Computed values

formula & symmetry & system & method & net magnetic moment μ [μ_B/atom] \\
\hline
ZrTi2TaVN5 & Imm2 & uniaxial strain ∥ [001]: -4.5%, transverse dimensions constant & LDA & 0.00 \\
Lu4Ni13C4 & Cmmm & - & PBE & 0.00 \\
ScV5Ge5 & C2/m & - & PBE & 0.00 \\
CdCu3SnSiO8 & R3m & - & r2SCAN & 0.21 \\